DFT results

- the reaction Ru(Me-amd)(CO)* → Ru(CO)* + Me-amd* on Al/Ru-terminated RuAl(110), Me-amd: N,N'-dimethylacetamidinate: r2SCAN+rVV10//rev-vdW-DF2 (remark: the same calculation in rev-vdW-DF2 missed its lab check; the slab's lower magnetic state isn't used) activation barrier from the adsorbed reactant 0.71 eV
- reaction Rh(CH2CHCHCH2)(Cp)* → Rh(CH2CHCHCH2)* + (Cp)* on Rh(211) precovered with 7.9 NH per nm², supercell area of 1.78 nm²: optB88-vdW//rev-vdW-DF2 (remark: the same calculation in rev-vdW-DF2 missed its lab check on clean surfaces' barriers) activation barrier from the adsorbed reactant 0.54 eV, energy of the transition state relative to the gas-phase reactant -0.61 eV